First-principles data

cobalt on the Sc sublattice at the Σ5 (210)[001] symmetric tilt grain boundary in L1₂-ordered Al3Sc, 0.89 at/nm² of solute by RPBE (remark: not checked against measurements) => E_seg at the most stable site vs. the same site type in bulk Al3Sc (negative if bound) -0.92 eV